According to r2SCAN, PtZn4 (Im-3m) has a partial DOS of Pt 5d states at EF per eV and Pt atom of 0.036 and a partial DOS of Zn 3d states at EF per eV and Zn atom of 0.00.